Calculated properties

La16Pd15ZnSb32 (I-42m)
functional: r2SCAN+rVV10
ΔE<sub>f</sub>: -0.98 eV atom⁻¹

Mg<sub>2</sub>Si<sub>45</sub>B (R3, #146), ISPIN = 1
functional: DFT (r2SCAN)
ΔE<sub>f</sub>: 0.12 eV atom⁻¹